* amorphous Si3N4 with 4.3 NH2 and 4.3 NH per nm², etch step (*N)2Si(OH)2 + H2O(g) + H2O(g) → (*N)Si(OH)3 + *NH + H2O(g) (H2O breaking the Si-N back bond, with a second H2O as the proton's relay; once the site has reacted with 1 H2O), at the Si that starts bonded to O at 1.63, O at 1.66, N at 1.75 and N at 1.79 Å, whose 1.75 Å bond breaks, 1.16 nm² cell: RPBE//r2SCAN+rVV10 (remark: not checked against measurements; a better way to the gas may need less; its edge-sharing tetrahedra may be unusually reactive; one patch of a glass that a learned potential made; one site of one small amorphous model; the surface is metastable, as it has a lower form) E_des of the gaseous product 0.05 eV
* low-cristobalite SiO2(101) carrying 4.9 single silanol (≡Si–OH) sites per nm², etch step (*O)3Si(CH3) + Cl(g) → (*O)3Si(CH2•) + HCl(g) (Cl• taking H), simulation cell of 1.63 nm²: rev-vdW-DF2//r2SCAN+rVV10 (remark: not checked against measurements; the product is barely a minimum) E_des of the gaseous product 0.35 eV
* fluorinated β-phase Ga2O3(010) with 11.6 F per square nanometre, ligand transfer F* + SiF3Cl → Cl* + SiF4, which hands Cl to a top Ga atom (originally bonded to 3 F and 2 O), surface area of 1.37 nm² per cell: HSE06-D3(BJ)//r2SCAN+rVV10 (remark: not checked against measurements; includes a rearrangement after desorption; the ligand ends on another atom; the surface is metastable, as it has a lower form) E_des(product) -0.45 eV